First-principles data

We ran rMS-RPBEl on PdCu2Au2 in C2/m (remark: doubtful: it includes the strain energy of another functional's geometry) and found that its E_mix (ref. PdCu4 and PdAu4, both I4/m) is -31.79 meV per atom.